YMn₂Si₂ in I4/mmm, (100) surface plane, 7.7 Å film / GGA-PBEsol / average nearest-neighbor distance ⟨dNN⟩ 2.444 Å / vertical distance between the film's topmost and bottommost nuclei 5.880 Å / shortest nearest-neighbor distance 2.301 Å
La₂Ni₃IrGe₄ in P4mm, neutral antisite Ge on the Ni sublattice (Ge_Ni) (5-fold site), 30-atom cell, from the pure elements / r2SCAN+rVV10 / energy of formation 0.42 eV
Ba₂Au₄In₃Sb in P4̄m2, neutral Au vacancy (V_Au) (site 1 of 3), 30-atom cell / r2SCAN+SOC / density of states N(E) averaged over approximately EF ± 0.4 eV 0.474 states/eV per atom
MnRuNiAl in F4̄3m, (110) surface plane, 8.2 Å film / GGA-PBEsol / density of states N(E) averaged over approximately EF ± 0.2 eV 0.965 states/eV per atom / spin polarisation near the Fermi level 28.91 % / maximum atom-resolved spin moment 3.341 μ_B
W3Al8, (100) film, about 13 Å thick ({320} on the underlying tetragonal axes), with Ti for the outermost Al / GGA-PBEsol / density of states N(E) averaged over approximately EF ± 0.2 eV 0.423 states/eV per atom
gallia in Pbcn, (010) surface plane, 10.0 Å film / TM / ionisation energy 6.69 eV
Cr₃CoTe₈ in C2/m, two-dimensional crystal, 2 layers / HSE / net magnetization 0.69 μB per atom
Pb₃Cd₃S₄Se₂ in Cm, In substituting for Cd (In_Cd) (next to 4 S), 1 in 9 / r²SCAN / substitution energy 0.75 eV
CrAl in Fd-3m, neutral Cr vacancy, 32-atom cell / MS0 (remark: doubtful: the moment doesn't fit the electron count, so bands are partly filled on this k-mesh) / computed electronic gap between occupied and empty levels 0.000 eV
CuInSiSe4 in I-4, neutral Si vacancy, 35-atom cell / r²SCAN / mean radial displacement of the defect's first coordination shell (positive outward) -0.486 Å / maximum atomic displacement in the host lattice 0.805 Å
ScZnIn₂, (001)-oriented film, about 7 Å thick ({0001} on the underlying hexagonal axes), with Mg for the outermost In / optB88-vdW / work function 3.98 eV
WPd₈ in I4/mmm, (110) surface plane, 17.4 Å film / TASK / computed VBM–CBM gap 0.00 eV
Fe₂Pd₃Au in P4/mmm, (110) surface plane, 5.8 Å film / PBEsol+DMFT / largest local d moment surviving at long times in the paramagnet 2.995 μ_B / largest instantaneous d-shell moment m_inst 3.083 μ_B
Y₂PdAg in P4/mmm, (110) surface plane, 9.9 Å film / HSE / computed VBM–CBM gap 0.00 eV
Ge7C5 in Cm, Mn substituting for Ge (site 5 of 7), 1 in 21 / GGA-PBEsol (remark: doubtful) / substitution energy 0.35 eV
HfFeRhAl in F4̄3m, (110) surface plane, 4.3 Å film / SevenNet-l3i5 (machine-learned potential) / surface formation energy 1.90 J/m²
YSc2O4 in Cmcm, neutral O interstitial, 42-atom cell, from the pure elements / HSE (remark: doubtful: it includes the strain energy of another functional's geometry) / energy of formation -3.28 eV
NbSn2S6 in R-3, sheet, 2 layers / GGA-PBEsol / computed VBM–CBM gap 0.00 eV
Sr₄SSe₃ in P2/c, neutral S vacancy (V_S), 32-atom cell, from the pure elements / BEEF-vdW (remark: doubtful: it includes the strain energy of another functional's geometry) / energy of formation 5.03 eV
NbBSe in R3̄m / r2SCAN+D3(BJ) / average volume per atom 15.0 Å³ per atom
Si3CGe2 in P3m1, Sn substituting for Ge (site 1 of 2), 1 in 8 / GFN1-xTB (tight binding) / density of states N(E) averaged over approximately EF ± 0.4 eV 0.155 states/eV per atom
ScPd5Zn4 in P4/mmm / GGA-PBEsol / E_f -0.63 eV atom⁻¹
Fe₄Co in P3̄m1, (0001) surface plane, 19.2 Å film / HSE12 / work function 3.70 eV
AlGa₃Ge₂O₁₀ in Cm / GGA-PBEsol / energy of mixing ΔE_mix (reference states: Ga₂GeO₅ and Al₂GeO₅, both in space group Cmcm) 4.13 meV/atom